Q: What does r2SCAN give for NiCoGe₂ [P2₁/m]?
A: The K_0 is 160 GPa.

Q: What does r2SCAN give for Ga₄CaSr [P6̄m2]?
A: The K_0 is 41 GPa.